DFT results

Calculations on a film of BeO (11-20) [P63mc] on ZnTe (110) [F-43m] with r2SCAN+rVV10 yield a W_sep of 0.19 J m⁻², a minimum interfacial distance of 3.17 Å and an interfacial dipole shift of -0.09 eV.